First-principles data

Within r2SCAN meta-GGA, Sr11CaGdBi11Cu12S36 (space group Pm, no. 6) (remark: the magnetic order is undecided) is found to have a max. atomic moment of 6.99 μ_B, a magnetization of 0.05 T and a magnetic energy difference ΔE = E_other − EFM (lowest-energy other order) of 0.0 meV per magnetic atom.
Within HSE06 hybrid DFT, AlCrV2O6 (space group Ibca, no. 73) is found to have a max. atomic moment of 2.46 μ_B, a magnetization of 0.00 T and a magnetic energy difference ΔE = E_other − EFM (lowest-energy other order) of -23 meV per magnetic atom.